Simulation summary

formula	case	functional	remark	result
near-interface Si dangling bond backed by three Si, Al2O3 on Si(001)	0.5 Å into the Si from interface 2, the lower (001) face of Si against Al2O3, total charge 0, reaction: Si-H → H in one of that atom's back bonds	HISS + transition-state theory with a kT/h prefactor	one path at one site in one model; the same calculation in HSE06 missed its lab check	log10 k_f (k_f in s⁻¹, ZPE-corrected) at 125 °C -9.8; log10 k_f (k_f in s⁻¹, ZPE-corrected) at 400 °C -0.3; log10 k_−1 (k_−1 in s⁻¹, reverse step, ZPE-corrected) at 125 °C 9.1; log10 k_−1 (k_−1 in s⁻¹, reverse step, ZPE-corrected) at 400 °C 10.9
an In dangling bond (backed by two As and one O) near the interface of HfO2 on In-terminated InAs(001)	0.3 Å into the InAs from interface 1, the upper cation-terminated (001) face of InAs against HfO2, total charge 0, reaction: among the atoms of In• + HF, a step that breaks As-In and F-H and forms As-H	RPBE + transition-state theory with a kT/h prefactor	one path at one site in one model; a more direct path may be much lower; not checked against measurements	log10 k_f (k_f in s⁻¹, ZPE-corrected) at 125 °C 8.9; log10 k_f (k_f in s⁻¹, ZPE-corrected) at 400 °C 10.8; log10 k_−1 (k_−1 in s⁻¹, reverse step, ZPE-corrected) at 125 °C 4.4; log10 k_−1 (k_−1 in s⁻¹, reverse step, ZPE-corrected) at 400 °C 8.1
near-interface Si dangling bond with one Ge and two Si back-bonds under HfO2/SiO2 on Si-strained Si0.75Ge0.25(001)	0.4 Å into the Si0.75Ge0.25 from interface 1, the upper (001) face of Si0.75Ge0.25 against SiO2, total charge 0, reaction: Si-H + H′2 → Si-H′ + HH′	r2SCAN+rVV10 + transition-state theory with a kT/h prefactor	one path at one site in one model; more than one step, with one saddle converged; the same calculation in HSE06 missed its lab check	log10 k_f (k_f in s⁻¹, ZPE-corrected) at 125 °C -20.5; log10 k_f (k_f in s⁻¹, ZPE-corrected) at 400 °C -6.6; log10 k_−1 (k_−1 in s⁻¹, reverse step, ZPE-corrected) at 125 °C -16.8; log10 k_−1 (k_−1 in s⁻¹, reverse step, ZPE-corrected) at 400 °C -4.4
near-interface V_S, amorphous HfO2 on 1L MoS2	1.5 Å into the monolayer MoS2 from interface 2, total charge +1, reaction: H in the S vacancy → the vacancy + H on a nearby anion	HISS + transition-state theory with a kT/h prefactor	one path at one site in one model; not checked against measurements	log10 k_f (k_f in s⁻¹, ZPE-corrected) at 125 °C -9.5; log10 k_f (k_f in s⁻¹, ZPE-corrected) at 400 °C -0.1
silicon dangling bond with two O back-bonds and one Si back-bond near the SiO2/Si(111) interface	1.4 Å into the amorphous SiO2 from interface 1, total charge 0, reaction: Si-H + HF → Si-F + H2	RPBE + transition-state theory with a kT/h prefactor	one path at one site in one model; not checked against measurements	log10 k_f (k_f in s⁻¹, ZPE-corrected) at 125 °C 2.2; log10 k_f (k_f in s⁻¹, ZPE-corrected) at 400 °C 6.8
an O vacancy near the interface of amorphous Al2O3 on SnO(001)	2.7 Å into the amorphous Al2O3 from interface 1, total charge +1, reaction: H in the O vacancy → the vacancy + H on a nearby anion	HSE06+D3(BJ) + transition-state theory with a kT/h prefactor	one path at one site in one model; an end point may not be fully relaxed; not checked against measurements	log10 k_f (k_f in s⁻¹, ZPE-corrected) at 125 °C -14.4; log10 k_f (k_f in s⁻¹, ZPE-corrected) at 400 °C -3.0
regular Si-O bond near the interface of SiO2 on GaN(1-100)	1.3 Å into the amorphous SiO2 from interface 1, total charge 0, reaction: Si-O + H2O → Si-OH + H-O	r2SCAN+rVV10 + transition-state theory with a kT/h prefactor	one path at one site in one model; the bonds that change differ from those named; may include a change elsewhere in the stack; not checked against measurements	log10 k_f (k_f in s⁻¹, ZPE-corrected) at 125 °C -13.1; log10 k_f (k_f in s⁻¹, ZPE-corrected) at 400 °C -2.2; log10 k_−1 (k_−1 in s⁻¹, reverse step, ZPE-corrected) at 125 °C -17.6; log10 k_−1 (k_−1 in s⁻¹, reverse step, ZPE-corrected) at 400 °C -4.9
a Si dangling bond (backed by two C and one O) near the interface of SiO2 on 3C-SiC(001)	0.8 Å into the 3C-SiC from interface 2, total charge 0, reaction: Si• + H2 → Si-H + H	HSE06 + transition-state theory with a kT/h prefactor	one path at one site in one model; this method missed its lab check	log10 k_f (k_f in s⁻¹, ZPE-corrected) at 125 °C -2.3; log10 k_f (k_f in s⁻¹, ZPE-corrected) at 400 °C 4.1